Simulation summary

compound, symmetry, system, method, remark, result
Mg6CoO8, Fm-3m, -, r²SCAN+U, -, formation energy from the elements -2.65 eV/atom
Ta6S, P-1, -, r2SCAN meta-GGA, without LO-TO splitting, ω_max(Γ) 394 cm⁻¹
BaMn2P2, I4/mmm, at 600 K, r2SCAN meta-GGA, -, lattice heat conductivity 2.6 W m⁻¹ K⁻¹; κ_L (isotopically pure) 2.6 W m⁻¹ K⁻¹; phonon thermal conductivity κ_ph in grains of size 100 nm 2.0 W m⁻¹ K⁻¹; lattice thermal diffusivity α_L 1.4 mm²/s; ρc_v 1.91 MJ/(m³ K); heat-capacity-weighted relative anharmonic linewidth (% of phonon frequency) 2.4
open-framework silicon (Si24), -, conduction-band electrons, r²SCAN+SOC, "The undoped crystal's own electrons and holes change the coefficient by 10 μV/K or more up to 10¹⁹ per cm³ at 900 K, and the second set's often at heavier doping and lower temperature too. Those values hang on the gap, and on giving electrons and holes the same relaxation time. r2SCAN usually makes a gap too narrow. HSE06 gives these bands a gap of 1.03 eV", thermopower S with 1e+18 carriers/cm³ at 300 K -525 μV/K; thermopower S with 1e+19 carriers/cm³ at 300 K -327 μV/K; thermopower S with 1e+20 carriers/cm³ at 300 K -136 μV/K; thermopower S with 1e+21 carriers/cm³ at 300 K -35 μV/K
Ba2CaIn2O6, I4/mmm, -, r²SCAN+SOC, -, intrinsic conductivity per unit relaxation time (σ/τ) at T = 900 K 0.00051 ×10¹⁸ per Ω m s
B2 IrAl, Pm-3m, -, r2SCAN meta-GGA, without LO-TO splitting, ω_max(Γ) 294 cm⁻¹
CaBe2As2, P-3m1, p-type conduction, r²SCAN+SOC, "The undoped crystal's own electrons and holes change the coefficient by 10 μV/K or more up to 10¹⁸ per cm³ at 900 K, and the second set's often at heavier doping and lower temperature too. Those values hang on the gap, and on giving electrons and holes the same relaxation time. r2SCAN usually makes a gap too narrow. HSE06 gives these bands a gap of 1.14 eV", thermopower S with 1e+18 carriers/cm³ at 300 K 333 μV/K; thermopower S with 1e+19 carriers/cm³ at 300 K 160 μV/K; thermopower S with 1e+20 carriers/cm³ at 300 K 73 μV/K
Na3Sc(BO3)2, P21/c, -, r2SCAN meta-GGA, without LO-TO splitting, ω_max(Γ) 1396 cm⁻¹